Computed values

r2SCAN+rVV10 predicts that the (10-12) surface of Mg11CdZn12O24 (P-3m1) has a χ (semilocal DFT) of 2.28 eV and a depth of the valence band maximum below the vacuum level in semilocal DFT of 4.88 eV.
BEEF-vdW predicts that Ti3BN (#62) (compare: mixture) has a DFT formation energy E_form (BEEF-vdW) of -1.065 eV/atom, a σ(ΔE_f) over the BEEF-vdW ensemble of 0.090 eV/atom, an ensemble spread of the energy of decomposition into competing phases of 4 meV atom⁻¹ and an ensemble fraction with E < E(competing-phase mixture) of 0.00 %.